Task: estimate the r²SCAN result for a neutral Ga vacancy in Mo2GaB2 (space group Pmmn) (Ga-rich).
Answer: ΔEf 0.14 eV